DFT results

1. ZrO2 in the tetragonal P42/nmc phase with 3.12% germanium and 3.12% tin substitution on the cation sublattice, stress-free, Zr30GeSnO64 SQS supercell, one configuration: HSE06 (remark: not checked against measurements) computed band gap (counting any defect levels) 5.72 eV
2. copper (Fm-3m), free-standing (111) slab, 1.24 nm thick,, slab of 6 atomic layers, ordered Cl adlayer (9 atoms/nm²) on the top surface: PBEsol on rescaled r2SCAN geometries (remark: not checked against measurements; the adsorbed atoms are so close that they probably repel and overlap) adsorption energy per Cl atom (against ½ Cl2, negative if bound, without zero-point energy) -0.96 eV
3. gas-phase dissociation SbCl3(PMe3)⁻ → SbCl2(PMe3) + Cl⁻: ωB97M-V//ωB97X-D3(BJ) (remark: not checked against measurements) dissociation energy at 0 K 1.22 eV
4. wurtzite zinc monoxide (P6_3mc), complex of a Sn atom occupying a Zn lattice site and an Ag atom occupying a Zn lattice site (Sn_{Zn}–Ag_{Zn}), minimum-energy configuration at every charge state: HSE06 (remark: not checked against measurements) relaxation volume (charge +1, Fermi level at the valence band top) 18.4 Å³, relaxation volume (charge +1, Fermi level at the conduction band bottom) 21.0 Å³, slope of the formation energy with tensile biaxial strain in the (001) plane (charge +1, Fermi level at the valence band top) -264 meV/%, slope of the formation energy with tensile strain under uniaxial stress along [100] (charge +1, Fermi level at the valence band top, minimum over orientations) -83 meV/%, slope of the formation energy with tensile strain under uniaxial stress along [100] (charge +1, Fermi level at the valence band top, maximum over orientations) -70 meV/%